DFT results

amorphous SiO2 with 4.1 OH per 100 Å² of surface, reaction O-[C3H9Si]* + Hf(NO3)4 → O-Hf(NO3)3* + [C3H9Si]NO3 at a full inhibitor layer of (dimethylamino)trimethylsilane (bound by SiMe3(NMe2) + H* → SiC3H9* + C2H7N; 2.8 per nm²), A = 1.45 nm², P = 10 Pa by transition-state theory on rev-vdW-DF2//r²SCAN+rVV10 (remark: not checked against measurements; one patch of a glass that a learned potential made; the slab has a lower form; with estimated vibrations) => Arrhenius activation energy of the reaction from the adsorbed state (250 °C) 2.11 eV, log10 of the rate constant of the reaction from the adsorbed state in s⁻¹ (250 °C) -8.8, log10 of the reverse rate constant in s⁻¹ (250 °C) 5.5, log10 of the reaction probability per collision (250 °C) -22.0